Formula & Symmetry & Method & Result \\
\hline
Ti$_{6}$IrHg & Pm$\bar{3}$ & r²SCAN & electrons per atom (filled shells, Ti 3d) 3.0; band centre from the Fermi level (filled shells, Ti 3d) -1.27 eV; electrons per atom (filled shells, Ir 5d) 7.9; band centre from the Fermi level (filled shells, Ir 5d) -3.10 eV; electrons per atom (filled shells, Hg 5d) 9.7; band centre from the Fermi level (filled shells, Hg 5d) -8.20 eV \\
LaYAgSn & F-43m & r²SCAN & net moment 0.23 μB/atom \\
cubic Laves phase GdRh$_{2}$ & - & r²SCAN & interband ε2 (0.5 eV) 76; interband ε2 (0.75 eV) 72; interband ε2 (1 eV) 59; interband ε2 (1.25 eV) 48; interband ε2 (1.5 eV) 47; interband ε2 (2 eV) 25 \\
α-titanium monoxide & - & HSE & sizes of the largest moments within atomic spheres (Ti) 0.60 μB \\
magnesium cobalt ruthenium germanide (Mg2CoRuGe2) & Ibam & r²SCAN & nearest neighbours (Co–Ge) 2.39 Å; nearest neighbours (Ru–Ge) 2.46 Å; nearest neighbours (Mg–Co) 2.76 Å \\
Ba$_{3}$Pd$_{2}$In$_{3}$ & Cmcm & r²SCAN & plasma frequency 2.74 eV; rms Fermi velocity 3.66 ×10⁵ m/s; resistivity times mean free path 25.7 ×10⁻¹⁶ Ω m²; lowest plasma frequency 1.77 eV; highest plasma frequency 3.79 eV; resistivity times mean free path along best axis 14.1 ×10⁻¹⁶ Ω m² \\
Cu$_{2}$Mn$_{2}$O$_{7}$ & C2/c & HSE & sizes of the largest moments within atomic spheres (Mn) 1.48 μB; sizes of the largest moments within atomic spheres (Cu) 0.73 μB \\
Pt$_{8}$Cu$_{3}$B$_{2}$ & C2/m & r²SCAN & states at the Fermi level per eV per atom of its element (Pt 5d) 0.41; states at the Fermi level per eV per atom of its element (Cu 3d) 0.20; states at the Fermi level per eV per atom of its element (B 2p) 0.13 \\
PbBi$_{4}$S$_{7}$ & Cm & r2SCAN shifted to the HSE06 gap with spin–orbit coupling & refractive index at 589 nm (perpendicular to the ab plane) 4.10; refractive index at 589 nm (along b) 4.89; refractive index at 589 nm (along a) 4.77 \\
CaGaSn$_{2}$ & I4/mmm & r²SCAN & field gradient Vzz (Ca) -0.12 ×10²¹ V/m²; field gradient's asymmetry (Ca) 0.00; quadrupole coupling size (Ca) 0.117 MHz; highest NQR line (Ca) 0.025 MHz; field gradient Vzz (Ga) 4.84 ×10²¹ V/m²; field gradient's asymmetry (Ga) 0.00 \\
HgBeS$_{2}$ & I$\bar{4}$2d & r²SCAN & mean Bader basin volume (Hg) 22.9 Å³; mean Bader basin volume (Be) 2.0 Å³; mean Bader basin volume (S) 25.9 Å³ \\
Ca3Ga2Sn4 & C2/m & r²SCAN & colour CIELAB (L*) 77; colour CIELAB (a*) -1; colour CIELAB (b*) -2; colour CIELAB (C*) 3 \\